Si4O5N2 with an amorphous structure, one triplet O2 molecule, at one cell's lowest site, centred 2.97 Å from the nearest atom of the undisturbed glass, closest contact O to O 2.94 Å by rev-vdW-DF2 on r²SCAN+rVV10 geometries (remark: not checked against measurements; a learned potential made the glass; the search can miss sites where the gas takes an electron or reacts) -> insertion energy (from the gas phase, negative when bound) -0.27 eV
amorphous InGaZnO4, O atom (bonded to 2 In and 1 Zn; 1.82 Å from the defect) at interstitial H (charge -1; as a hydroxyl; nearest metals Ga at 2.5 Å, In at 2.6 Å, Zn at 2.8 Å, Zn at 2.9 Å and In at 3.1 Å) by LAK on r²SCAN geometries (remark: such values missed their lab check; a learned potential made the glass; it may ionize in a larger cell; metals trap two of the electrons, and in HSE06 such forms are almost never as stable as charge +1) -> C_Q(¹⁷O) 3.23 MHz